Computed values

compound & space group & theory & remark & ΔH$_{mix}$ relative to BaTlSb (P63mc) and BaInSb (P63mc) [meV per atom] \\
\hline
Ba$_4$In$_3$Sb$_4$Tl & Cm, no. 8 & DFT-LDA & doubtful: it includes the strain energy of another functional's geometry & 1.095 \\